{"compound": "ordered Na₁.₇₅Li₀.₂₅O", "space_group": "P-43m", "method": "LDA", "remark": "doubtful: the cell and its end members may not have kept one structure", "mixing enthalpy with respect to Fm-3m Li₂O and Fm-3m Na₂O [meV atom⁻¹]": 43.10}